{"formula": "ordered MgCl1.5Br0.5", "sg": "#156", "xc": "LDA", "directionally averaged hole effective mass (harmonic mean) [m₀]": 0.837, "isotropic shear modulus μ (Hill approximation) [GPa]": 15.58, "E_Hill [GPa]": 39.39, "elastic modulus C11 [GPa]": 73.14, "elastic modulus C12 [GPa]": 19.94}